First-principles data

We ran DD-RSH-CAM on Cd on Si's site in α-Si3N4 in P31c (on the 6c site with 4 N neighbours at a mean 1.73 Å) (remark: this charge state isn't settled) and found that its distance from the Cd atom to its nearest neighbour, N (charge +1) is 2.07 Å, its displacement of the Cd atom from the lattice site (charge +1) is 0.04 Å, its distance from the Cd atom to its nearest neighbour, N (charge 0) is 2.04 Å, its displacement of the Cd atom from the lattice site (charge 0) is 0.04 Å, its distance from the Cd atom to its nearest neighbour, N (charge -1) is 2.05 Å and its displacement of the Cd atom from the lattice site (charge -1) is 0.07 Å.
When a Cd-for-Al substitution (CdAl) in InAl₇N₈ in Cm (ordered-alloy cell, site 2a, N coordination number 4, mean interatomic distance to these N atoms 1.91 Å) is calculated with r²SCAN, the distance from the Cd atom to its nearest neighbour, N (charge 0) is 2.16 Å, the displacement of the Cd atom from the lattice site (charge 0) is 0.08 Å, the distance from the Cd atom to its nearest neighbour, N (charge -1) is 2.20 Å and the displacement of the Cd atom from the lattice site (charge -1) is 0.04 Å.
When a Cd-for-Al substitution (CdAl) in GaAl₇N₈ in Cm (ordered-alloy cell, site 2a, N coordination number 4, mean interatomic distance to these N atoms 1.90 Å) is calculated with HSE06, the distance from the Cd atom to its nearest neighbour, N (charge +1) is 2.09 Å, the displacement of the Cd atom from the lattice site (charge +1) is 0.08 Å, the distance from the Cd atom to its nearest neighbour, N (charge 0) is 2.12 Å, the displacement of the Cd atom from the lattice site (charge 0) is 0.06 Å, the distance from the Cd atom to its nearest neighbour, N (charge -1) is 2.16 Å and the displacement of the Cd atom from the lattice site (charge -1) is 0.03 Å.